Simulation summary

La5AuAl19 (space group I4mm) | DFT (r2SCAN) | C11 112 GPa | C12 50.3 GPa | C13 62.1 GPa | C33 120 GPa | C44 35.0 GPa | C66 46.9 GPa
Pd2Cu5Si (space group Pbam) | DFT (r2SCAN) | imaginary part of the interband dielectric function at 3 eV 9.4 | imaginary part of the interband dielectric function at 5 eV 5.8
Cs2PaI4Br2 (space group C2/m) | hybrid DFT (HSE06) | calculated direct band gap 3.26 eV
CoZnSb (space group F-43m) | DFT (r2SCAN) | imaginary part of the interband dielectric function at 3 eV 17 | imaginary part of the interband dielectric function at 5 eV 10
Rb3LiCa2F9 (space group P-3m1) | DFT (r2SCAN) | heat of formation -3.2 eV per atom
SrNiAs (space group P63/mmc) | DFT (r2SCAN) | normalized volume derivative of the magnetic moment, (V/M)(dM/dV) 0.68 | B 72.6 GPa
CrMnAlC (space group P-3m1) | DFT (r2SCAN) | optical dielectric constant (real part, 633 nm) 9.2 | imaginary part of the dielectric function at 633 nm 20
SrPtIn (space group P-62m) | DFT (r2SCAN) | imaginary part of the interband dielectric function at 3 eV 10 | imaginary part of the interband dielectric function at 5 eV 4.8
V2MnAl (space group Immm) | DFT (r2SCAN) | mean atomic volume 14 A^3/atom
C2H6ClCuSe (space group P21/c) | r²SCAN+rVV10 | C44 11.8 GPa | C55 6.7 GPa | C66 8.3 GPa | C15 1.9 GPa | C25 0.2 GPa | C35 5.6 GPa
PuPd2Au4 (space group I4/mmm) | DFT (r2SCAN) | mean Bader atomic volume of plutonium 20.0 Å3 | mean Bader atomic volume of palladium 16.3 Å3 | mean Bader atomic volume of gold 19.8 Å3
Ti3Se3S (space group P63/m) | DFT (r2SCAN) | CIELAB lightness L* 66 | a* value -6 | CIELAB b* 8 | C* value in CIELAB color space 10